Calculated properties

- triclinic C6Hf3NbTa2 (P-1), v_Ta⁰, 24-atom supercell: HSE D(E) averaged from about 0.4 eV below to about 0.4 eV above EF 0.172 states/eV per atom
- trigonal AlGaGe2S6 (P312): r2SCAN+D3(BJ) cell volume per atom 20.2 Å³/atom